Computed values

1. H-free a-SiO_xC_y with 9 at.% C (cell composition Si₄₂C₁₀O₆₄), reaction Si-O + H2 → Si-H + H-O of one molecule with one Si-O bond, before the reactant molecule is introduced, at a 1.63 Å bond chosen as representative, target Si bound to 4 O, leaving-group O shared by 2 Si with a bridging angle of 134°: r2SCAN+rVV10 (remark: the glass is a bond-switching model) partial charge of the attacked silicon from Bader analysis 3.26 e, leaving O Bader charge -1.63 e
2. carbon-bridged OSG (SiCOH) with bridging CH₂:O = 1:3 (model Si₃₂C₁₆O₄₈H₃₂), reaction Si-O + HF → Si-F + H-O of one molecule with one Si-O bond, at one typical 1.63 Å bond of the attacked SiO4 unit, leaving O shared by 2 Si with a bond angle of 128°, transition-state values: r2SCAN+rVV10 (remark: the glass is a bond-switching model) partial charge of the attacked silicon from Bader analysis 3.26 e, leaving O Bader charge -1.56 e, QTAIM charge of the molecule's F atom -0.81 e, partial charge (Bader) on the transferred H 0.69 e
3. non-crystalline SiCN hydrogenated to 39 at.% H (cell formula Si₃₆N₂₂C₂₈H₅₄), reaction Si-N + CH3OH → Si-OCH3 + H-N of one molecule with one Si-N bond, at one 1.79 Å bond picked for a low product, with the attacked Si bonded to 4 N, and the leaving N to 3 Si at angles of 112° and 127° to the bond, at the transition state: r2SCAN+rVV10 (remark: the glass is a bond-switching model) partial charge of the attacked silicon from Bader analysis 3.08 e, leaving N Bader charge -2.20 e, QTAIM charge of the molecule's O atom -1.29 e, partial charge (Bader) on the transferred H 0.57 e
4. amorphous Si₂₈B₆P₄O₇₅ (BPSG, 3 B : 2 P : 14 Si), reaction Si-O + NH3 → Si-NH2 + H-O of one molecule with one Si-O bond, at one typical 1.61 Å bond of the attacked SiO4 unit, leaving O shared by 2 Si with a bond angle of 150°, transition-state values: r2SCAN+rVV10 (remark: the glass is a bond-switching model) partial charge of the attacked silicon from Bader analysis 3.23 e, leaving O Bader charge -1.49 e, QTAIM charge of the molecule's N atom -1.55 e, partial charge (Bader) on the transferred H 0.57 e
5. amorphous SiO₂ (densified), reaction Si-O + H2O → Si-OH + H-O of one molecule with one Si-O bond, at one 1.64 Å bond picked for a low product, with the attacked Si bonded to 4 O, and the leaving O to 2 Si at an angle of 123° to the bond, before the molecule comes: r2SCAN+rVV10 (remark: the glass is a bond-switching model) partial charge of the attacked silicon from Bader analysis 3.26 e, leaving O Bader charge -1.62 e
6. BSG (Si₃₀B₈O₇₂, B:Si = 4:15), reaction Si-O + H2O → Si-OH + H-O of one molecule with one Si-O bond, in the reactant complex for cleavage of one typical Si–O bond (length 1.63 Å, Si–O–Si angle 140°, Si center bound to 4 O, departing O to 2 Si): r2SCAN+rVV10 (remark: the glass is a bond-switching model) partial charge of the attacked silicon from Bader analysis 3.26 e, leaving O Bader charge -1.64 e, QTAIM charge of the molecule's O atom -1.25 e, partial charge (Bader) on the transferred H 0.63 e
7. methyl-terminated OSG (SiCOH) with Me/Si ≈ 0.67 (Si₂₇C₁₈O₄₅H₅₄ cell), reaction Si-CH3 + NH3 → Si-NH2 + CH4 of one molecule with one Si-CH3 bond, once the molecule has reacted with one 1.84 Å bond taken as typical, where the attacked silicon was bonded to 3 O and 1 C and the departing carbon to 3 H and 1 Si, making angles of 109°, 111° and 113° with the bond: r2SCAN+rVV10 (remark: the glass is a bond-switching model) partial charge of the attacked silicon from Bader analysis 3.23 e, QTAIM charge of the molecule's N atom -1.62 e
8. amorphous Si2N2O, reaction Si-O + H2O → Si-OH + H-O of one molecule with one Si-O bond, at one 1.63 Å bond picked for a low transition state, with the attacked Si bonded to 3 O and 1 N, and the leaving O to 2 Si at an angle of 122° to the bond, before the molecule comes: r2SCAN+rVV10 (remark: a learned potential made the glass) partial charge of the attacked silicon from Bader analysis 3.19 e, leaving O Bader charge -1.63 e